HSE06 hybrid DFT predicts that NbV2CrN4 (Cmmm) (remark: doubtful) has a net spin moment of 0.11 μB per atom.

DFT (PBEsol) gives NdRu2AsP (I4mm, No. 107) (constrained to the LaRu2AsP lattice) a net spin moment of 0.71 μB per atom.

PBEsol+SOC gives AgCo (P4/mmm, No. 123) a net spin moment of 0.86 μB per atom.

DFT (PBEsol) gives GdCdAsO (P4/nmm, No. 129) (under biaxial strain of -1.6% in the (001) plane) a net spin moment of 1.75 μB per atom.

HSE06 hybrid DFT gives CsAuMnTe2 (Cmme) (spins parallel) a net spin moment of 1.00 μB per atom.

HSE06 hybrid DFT predicts that EuSrTi2O6 (I-42m) (at 6 GPa) has a net spin moment of 0.70 μB per atom.

r2SCAN meta-GGA gives MnOF (P41212) (remark: not the ground state) a net spin moment of 1.33 μB per atom.

PBEsol+SOC gives Pu4SeS3 (Pm-3m) (+0.8% biaxial strain in the (001) plane) a net spin moment of 2.48 μB per atom.